Simulation summary

At the GGA-PBE level, La2AgCuGe4 [P-4m2] shows a calculated band gap of 0.00 eV. According to r2SCAN+rVV10, PbCdS2 [P-6m2] has an a of 4.169 Å, a c-axis lattice parameter of 16.60 Å, a density ρ of 5.100 g/cm3 and a nearest-neighbor distance averaged over all atoms of 2.579 Å.